Simulation summary

BaRb2SiTe4 (No. 19), temperature: 300 by Boltzmann equation in PET-MAD, on a structure that the potential relaxed and DFT didn't → relative coherence contribution to the lattice thermal conductivity at 300 K (BTE, machine-learned potential) 54.93 %, four-phonon scattering fraction for heat-carrying phonons at 300 K (BTE, MLIP) 13.3 %, phonon MFP at 50% of cumulative κL at 300 K from the Boltzmann transport equation with an MLIP 6.3 nm, lattice thermal conductivity along the a axis at 300 K from the Boltzmann transport equation with a machine learning interatomic potential 0.24 W/m-K, lattice thermal conductivity along the b axis at 300 K from the Boltzmann transport equation with a machine-learning potential 0.26 W/m-K, c-axis phonon thermal conductivity κph at T = 300 K (Boltzmann transport equation, MLFF) 0.24 W/m-K